{"compound": "trigonal MgZr6Bi2", "space_group": "P31m", "system": "neutral V_Bi center, 27-atom cell, from the pure elements", "method": "HSE06 hybrid DFT", "remark": "doubtful: it includes the strain energy of another functional's geometry", "formation enthalpy [eV]": 4.33}
{"compound": "LiCN", "space_group": "Pnma", "system": "(010) surface, 9.1 Å film", "method": "TASK", "EA [eV]": 0.82}
{"compound": "monoclinic ordered Cd0.375Hg0.625Te", "space_group": "Cm", "system": "P_Te center (site 6 of 8), 1 in 16", "method": "DFT (PBEsol)", "substitution energy E_sub [eV]": 1.02}
{"compound": "triclinic Cu4ZnGe", "space_group": "P-1", "method": "DFT (PBEsol)", "mean density of states in a window of roughly ±0.4 eV centred on EF [states/eV per atom]": 0.274}
{"compound": "(110) tetragonal Ti2MoNi surface", "space_group": "P4/mmm", "system": "4.4 Å film", "method": "SevenNet-l3i5 (machine-learned potential)", "surface formation energy [J/m2]": 1.62}
{"compound": "orthorhombic ordered CdSe0.4S0.2Te0.4", "space_group": "Imm2", "method": "LMBJ", "electron effective mass m* [m_0]": 0.17}
{"compound": "orthorhombic AgCu4AuSn2", "space_group": "Amm2", "system": "Mg_Ag center, 1 in 4", "method": "optPBE-vdW", "mean density of states in a window of roughly ±0.4 eV centred on EF [states/eV per atom]": 0.257}
{"compound": "monoclinic YInSe3", "space_group": "P2_1/m", "method": "r2SCAN meta-GGA", "lattice parameter a [Å]": 7.324, "lattice constant b [Å]": 4.182, "c [Å]": 10.71, "D_calc [g cm⁻³]": 4.722, "mean NN distance [Å]": 2.658, "∠(a, c) of the conventional cell [deg]": 109.2}
{"compound": "hexagonal GaN", "system": "Se_Ga center, 1 in 18", "method": "HSE06 hybrid DFT", "calculated largest spacing between adjacent energy levels near the Fermi level [eV]": 1.336, "calculated energy gap between occupied and unoccupied states [eV]": 1.336, "total spin moment per cell [μ_B]": 1, "highest spin magnetic moment among all atomic sites [μ_B]": 0.377, "experimental value": "undoped GaN (P63mc): band gap 3.42 eV (direct)"}
{"compound": "monoclinic CsMgTlTe2", "space_group": "C2/m", "method": "DFT (PBEsol)", "softest optical mode frequency at q = 0 (negative if unstable) [1/cm]": 23.35}
{"compound": "hexagonal Ni2AsSe2", "space_group": "P6_3/mmc", "system": "sheet, 4 layers", "method": "PBEsol+DMFT", "maximum PM-phase persistent d-shell moment [μ_B]": 0.074, "instantaneous d-shell moment (maximum over sites) [μ_B]": 1.043, "mass enhancement m*/m": 1.175}
{"compound": "triclinic Sn3Te2S2", "space_group": "P-1", "method": "rev-vdW-DF2", "mean density of states in a window of roughly ±0.4 eV centred on EF [states/eV per atom]": 0.380}
{"compound": "(110) tetragonal TaCoCuAl surface", "space_group": "P4mm", "system": "9.9 Å film", "method": "DFT (PBEsol)", "surface formation energy [J/m2]": 2.12}
{"compound": "monoclinic ordered Ba0.2Sr0.8O", "space_group": "C2/m", "method": "rigid-ion Morse (force field)", "softest optical mode frequency at q = 0 (negative if unstable) [1/cm]": 78.79}
{"compound": "NbIr3", "space_group": "Pm-3m", "method": "HSE06 hybrid DFT", "mean density of states in a window of roughly ±0.4 eV centred on EF [states/eV per atom]": 0.253}
{"compound": "(001) monoclinic ZrGa2Al3 surface", "space_group": "C2/c", "system": "7.8 Å film", "method": "PET-MAD-S 1.6 (machine-learned potential)", "surface formation energy [J/m2]": 0.97}